[DFT (PBEsol)] PdSn3 in Cmce, no. 64, (001) in-plane biaxial strain of +1%: density of states within about 0.4 eV of the Fermi level = 0.374 states/eV per atom, energy relative to the unstrained cell = 1.604 meV/atom, mean in-plane stress, positive in tension = 1.316 GPa
[r2SCAN meta-GGA] ordered In0.5AlGa0.5AsBi in Cm, no. 8, keeping the InAl2GaAs2Sb2 lattice: onset of strong absorption (10 per μm) = 1.873 eV, reflectance at 589 nm = 40.03 %, refractive index at 589 nm = 4.285, extinction coefficient at 589 nm = 0.808, refractive index at 193 nm = 1.097, extinction coefficient at 193 nm = 2.440
[WC] LiVSe2 in P-3m1, at 4 GPa: net magnetic moment = 0.49 μB/atom
[HSEsol] lutetium(III) fluoride in P6_3/m, no. 176, keeping the NpF3 lattice: theoretical smallest direct gap = 9.019 eV
[r2SCAN meta-GGA] ordered Sc2BiSe0.5S0.5 in I-4m2, no. 119: theoretical band gap = 0.00 eV
[BEEF-vdW] Ag2ZnSnSe2Te2 in C2, no. 5: volume = 31.0 Å³/atom
[CHGNet 0.3.0 (machine-learned potential)] Ni4In3Sn2Sb in P3m1, no. 156: volume = 19.0 Å³/atom
[GW (G₀W₀@PBE)] Mg2SiTe4 in I-42m: theoretical smallest direct gap = 3.088 eV
[DFT (PBEsol)] ScCrB4 in Cmmm, no. 65: theoretical band gap = 0.00 eV
[r2SCAN meta-GGA] Ba2YAgO4 in P4/mmm, no. 123: formation energy = -2.67 eV/atom
[PBE0@PBE] BiAlB2O6 in C2, no. 5: theoretical smallest direct gap = 6.694 eV
[HISS+SOC] Au4Si in I4/m: volume = 16.9 Å³/atom
[r2SCAN meta-GGA] CrRhNi2 in F222 (remark: doubtful): lattice constant a = 5.108 Å, lattice constant b = 5.110 Å, lattice constant c = 7.316 Å, density = 9.471 g/cm³, mean distance to the nearest neighbour = 2.554 Å, shortest distance from Cr to its first shell of neighbours = 2.554 Å
[evGW0@r2SCAN] ScGe2SbTe5 in P3m1, no. 156, at 1 GPa (remark: doubtful): theoretical smallest direct gap = 0.536 eV
[rev-vdW-DF2] Mo2VS3Se3 in Cm: volume = 18.8 Å³/atom
[HSE06 hybrid DFT] CaMgGe in P-62m, no. 189, +2.4% strain along [0001], no Poisson relaxation: onset of strong absorption (10 per μm) = 1.648 eV, reflectance at 589 nm = 59.46 %, refractive index at 589 nm = 5.229, extinction coefficient at 589 nm = 3.576, refractive index at 193 nm = 0.927, extinction coefficient at 193 nm = 1.961